c-indium oxide, oxygen-site bromine (Br_O), charge +2, spin 1/2, about C1 symmetry, nucleus: O with 4 In at 2.12 to 2.25 Å, 2.69 Å from the atom with the most spin by HSE06 → principal component of A(¹⁷O) with the smallest absolute value 2.84 MHz, ¹⁷O A-tensor eigenvalue of intermediate magnitude 3.21 MHz, principal component of A(¹⁷O) with the largest absolute value -28.3 MHz, A_iso^core(¹⁷O) 8.86 MHz
m-phase HfO₂(001) on an amorphous SiO₂ layer, Si atom (bonded to 3 O at 1.55 Å; 2.1 Å from the defect's centre; 6.0 Å into the amorphous SiO2 from the interface) at an O vacancy (charge +2; 6.2 Å into the amorphous SiO2 from the interface) in a stack by HSE06 (remark: one small model of the interface; includes a wider rearrangement of the stack; atoms move off their sites) → net charge on Si from ground-state IAO population analysis 1.94 e